Calculated properties

Formula	Case	Functional	Remark	Result
direct dissociation of CN* to adsorbed C and adsorbed N over Mo(321)	-	RPBE//rev-vdW-DF2	not checked against measurements	reaction energy with each species adsorbed separately -0.24 eV
AlH3I* → AlH3* + I* on the Al-terminated Al3Ta(110) surface	-	optB88-vdW//rev-vdW-DF2	this method puts whole depositions too far uphill	reaction energy with each species adsorbed separately -0.15 eV
amorphous Al2O3 with 7.2 OH per nm²	reaction O-[C3H9Si]* + AlMe3 → O-AlMe2* + [C3H9Si]Me (AlMe3 = trimethylaluminium) at a full inhibitor layer of (dimethylamino)trimethylsilane (bound by SiMe3(NMe2) + H* → SiC3H9* + C2H7N; 2.7 per nm²), less one molecule per cell,, 1.11 nm² cell	rev-vdW-DF2//r²SCAN+rVV10	not checked against measurements; one patch of a glass that a learned potential made; the slab has a lower form	final-state energy with products adsorbed, relative to reactants at infinite separation -0.94 eV; energy of the separated products relative to the separated reactants -0.35 eV
reaction Ru(dmbd)(CO)3* → Ru(CO)3* + dmbd* on Ru(10-11)	dmbd: 2,3-dimethylbutadiene	r²SCAN+rVV10//rev-vdW-DF2	this method puts whole depositions too far uphill; a ligand is bound by another atom than usual	reaction energy with each species adsorbed separately -0.34 eV